Calculated properties

- amorphous oxide with a metal composition of In:Ga:Zn = 1:2:1, Ga atom (bonded to 4 O; 2.79 Å from the defect) at interstitial H (charge -1; as a hydroxyl; nearest metals Ga at 2.4 Å, In at 2.5 Å, Ga at 2.8 Å, Ga at 2.9 Å and In at 3.0 Å): r2SCAN meta-GGA (remark: not checked against measurements; a learned potential made the glass; it may ionize in a larger cell; metals trap two of the electrons, and in HSE06 such forms are almost never as stable as charge +1; includes a lasting rearrangement of the glass; without the cell's charged background, about 0.2 eV higher per unit of positive charge; with the core hole its sign may differ) Ga 1s binding energy shift in the initial-state approximation, relative to the Ga mean in the pristine film 0.18 eV, defect-induced initial-state shift in the Ga 1s binding energy of the same atom 0.07 eV